| Compound | Symmetry | System | Theory | Remark | Result |
|---|---|---|---|---|---|
| Cs2TeI4 | I4/mmm | neutral I-site vacancy (V(I)), 28-atom host supercell, chemical potentials taken from the elemental phases | DFT-LDA | doubtful: it includes the strain energy of another functional's geometry | formation energy 2.13 eV |
| Sc3Rh2PdGa3 | P-62m | (10-10) surface, 6.2 Å film | HSE | doubtful: it includes the strain energy of another functional's geometry | surface energy 1.73 J/m² |